Simulation summary

ordered Cs<sub>1.5</sub>K<sub>4.5</sub>InAs<sub>3</sub> in Pm | PBE | mean separation ⟨d⟩ between cesium and its 11 closest neighbors 3.809 Å | mean separation ⟨d⟩ between potassium and its 11 closest neighbors 3.788 Å